* AgCr₄InS₈ thiospinel: r²SCAN cell volume per atom 19 Å³/atom